Simulation summary

rev-vdW-DF2 on r²SCAN+rVV10 geometries predicts that the reaction Si-F + HF → Si-F + HF of one molecule with one Si-F bond in amorphous fluorinated silicon oxide (SiOF) with 7 at.% fluorine (simulation cell Si36F8O68) (mean value for 3 representative bonds) (remark: the same calculation in r2SCAN+rVV10 missed its lab check on reaction energies; the glass is a bond-switching model; an exchange, so it measures only a rearrangement of the glass) has an energy change on reaction (starting from the free gas and the empty glass, by-product lost to the gas phase, negative if energetically favoured) of 0.00 eV.